- Br4CsCu2Li in I222, +1% uniaxial strain parallel to [100]: DFT (PBEsol) (remark: without LO-TO splitting) ω_max(Γ) 311 cm^-1
- Al3As4Ga2P in Imm2, external pressure of 2 GPa: DFT (r2SCAN) (remark: without LO-TO splitting) ω_max(Γ) 436 cm^-1
- SnSeTe in P-3m1, +3% biaxial strain in the (0001) plane: LDA (VWN) (remark: doubtful) N(E) within ~0.2 eV of EF 0.736 states/eV per atom
- Sr4SeS3 in Cmmm: hybrid DFT (HSE06) volume 28.3 A^3/atom